Calculated properties

MACE-MPA-0 (machine-learned potential) predicts that Ga₅Al₃N₇As (P3m1) has a C44 of 54.95 GPa, a ν (Hill average) of 0.279, a Vickers hardness (empirical model) of 10.36 GPa, a polycrystalline longitudinal sound velocity of 6.686 km s⁻¹, a S-wave velocity of the polycrystalline material of 3.700 km s⁻¹ and a Debye temperature from elastic constants of 529.2 K.
DFT-r2SCAN predicts that BaIn₄Ge₂Si (P4/mmm) (lattice parameters set to BaMg₄Ge₂Si values) has a calculated energy gap of 0.00 eV.
MS1 predicts that ZrSn5N8 (R-3m) has a volume per atom of 13.4 Å^3/atom.
PET-OMAD-S (machine-learned potential) gives HfZrCTe (P-6m2) (remark: without LO-TO splitting) a highest phonon wavenumber at q = 0 (without LO–TO splitting) of 529 cm^-1.
SevenNet-l3i5 (machine-learned potential) predicts that CdSnSe2 (P4/mmm) has an E_f of -0.45 eV atom⁻¹.
HISS gives SrAgO2 (P4/mmm) (+1.6% uniaxial strain along [001]) a minimum optical phonon frequency ω_min at the Γ point (imaginary modes negative) of 105.2 cm^-1.
rVV10 predicts that 1T-TiTe2 (P-3m1) (+1% uniaxial strain along [1-100]) has a DOS within ~0.2 eV of EF of 0.525 states/eV per atom, a mean carrier speed at the Fermi energy of 3.624 10⁵ m/s, a strain energy of 0.480 meV per atom and a uniaxial normal stress (compression negative) of 0.608 GPa.
DFT-r2SCAN predicts that Sn₃PbO₆ (R3) has an E_f of -1.35 eV atom⁻¹.
rMS-RPBEl gives Sc₃As₂Bi (P-3m1) (remark: doubtful: it includes the strain energy of another functional's geometry) an E_f of -1.16 eV atom⁻¹.
SevenNet-0+D3(BJ) (machine-learned potential) gives Cd₃HgMn₂Te₆ (P3m1) (remark: not the ground state; without LO-TO splitting) a highest phonon wavenumber at q = 0 (without LO–TO splitting) of 184 cm^-1.
DFT-r2SCAN predicts that CoNi₃Ga₄Ge₄ (I-42m) (uniaxial strain ∥ [110]: -3.6%) has an average transverse strain of 0.983 %.
DFT-PBEsol predicts that anti-K2NiF4-type Sr₄Sb₂O has a minimum optical phonon frequency ω_min at the Γ point (imaginary modes negative) of -42.75 cm^-1.
mBEEF predicts that AuInSn (P6₃mc) (remark: doubtful: it includes the strain energy of another functional's geometry) has an E_f of -0.22 eV atom⁻¹.
PET-MAD-S 1.6 (machine-learned potential) predicts that CaSnZnSb2 (Cmc21) (remark: doubtful: it relaxed to a cell whose proportions differ from the given one's by over 8%) has an E_f of -0.40 eV atom⁻¹.
DFT-r2SCAN predicts that YPb₂SbO₆ (C2/m) has a unit cell dimension a of 10.04 Å, a unit cell dimension b of 5.854 Å, a c-axis lattice parameter of 5.953 Å, a crystal density of 8.348 g/cm3, a mean nearest-neighbour distance of 2.131 Å and a conventional-cell β of 124.9 °.
DFT-HSE06 predicts that BaAgAuSiSe4 (C2) has a crystal density of 5.939 g/cm3, a mean nearest-neighbour distance of 2.479 Å, a unit cell dimension a of 10.05 Å, a unit cell dimension b of 8.390 Å, a c-axis lattice parameter of 6.809 Å and a conventional-cell β of 130.1 °.